Calculated properties

GW (G0W0 from r2SCAN) predicts that Ca3GeN3 (space group R-3) (start: r²SCAN) has a theoretical E_gap of 1.49 eV.

G0W0 with spin-orbit coupling gives MgCd4Te5 (space group I-4) a theoretical E_gap of 1.99 eV.